First-principles data

According to GGA-PBEsol, Sr2CuGe [#38] has a N(E) within ~0.2 eV of EF of 0.584 states/eV per atom, an average electron speed at the Fermi level of 3.465 10⁵ m/s, a Hill-averaged shear modulus GH of 19.30 GPa, a modulus of elasticity (Hill average) of 49.19 GPa, a direction-averaged Drude plasma frequency of 2.973 eV and a (ρλ)_avg over directions of 22.85 10⁻¹⁶ Ω m². According to GGA-PBEsol, MnFe2Ni [#139] (biaxially strained by -1% in the (001) plane) (remark: doubtful) has a N(E) within ~0.2 eV of EF of 0.913 states/eV per atom, an average electron speed at the Fermi level of 2.772 10⁵ m/s, an electron spin polarization in an energy window around EF of -23.57 %, a highest spin moment of any atom of 2.235 Bohr magnetons, a strain-induced change in total energy of 2.514 meV atom⁻¹ and a mean in-plane stress σ∥ (positive = tensile) of -3.982 GPa.